| formula | system | method | remark | closest bonding distance of adsorbate F to surface Hf [Å] | largest change in d(Xe–F) from the free to the adsorbed molecule [Å] |
|---|---|---|---|---|---|
| XeF2 on the hydroxylated (-111) facet of monoclinic-phase HfO2 bearing both terminal (2.3 nm⁻²) and bridging (2.3 nm⁻²) OH | molecularly adsorbed at 0.76 per nm² | r²SCAN+rVV10 | at best metastable, as a reacted form is lower in r2SCAN+rVV10 | 2.26 | 0.088 |